Compound; Space group; System; Functional; Remark; Result
ordered Hf₀.₅Zr₀.₅O₂; Pc; Al_{Zr}-W_{Hf}, polar orthorhombic phase, Hf and Zr in alternate (001) planes, charge -1, spin 1, about C1 symmetry, nucleus: W with 7 O at 2.02 to 2.27 Å, part of the defect and with the most spin; DD-PBE0 on HSE06 geometries; -; Voronoi spin population of the atom 1.506 electrons
monoclinic zirconia; P2₁/c; Os_{Zr}, charge +2, spin 1, about C1 symmetry, nucleus: Zr with 7 O at 2.04 to 2.27 Å, 3.46 Å from the atom with the most spin; r²SCAN on HSE06 geometries; -; Voronoi spin population of the atom 0.005 electrons
4H-silicon carbide; -; B_{C}-Be_{Si}, 4H polytype, charge 0, spin 1/2, on the hexagonal site of Si and the quasi-cubic site of C, about Cs symmetry, nucleus: Si with 4 C at 1.86 to 1.90 Å, 3.68 Å from the atom with the most spin, mean of 2 alike; DD-PBE0 on HSE06 geometries; "this charge is never the stable one; probably depends on the cell's size"; Voronoi spin population of the atom 0.002 electrons
orthorhombic hafnium oxide; Pca2₁; Al_{Hf}-N_{O}, charge -1, spin 1/2, on the O site with 3 Hf at a mean 2.10 Å, about C1 symmetry, nucleus: Hf with 6 O at 2.02 to 2.31 Å and 1 N at 2.22 Å, 2.22 Å from the atom with the most spin, mean of 2 alike; hybrid DFT (HSE06); the electron may be partly the host's own; "Voronoi spin population of the atom -0.005 electrons; l = 0 projected spin population in the atom's PAW sphere -0.001 electrons; d-projected spin magnetization within the atom's PAW sphere -0.007 electrons"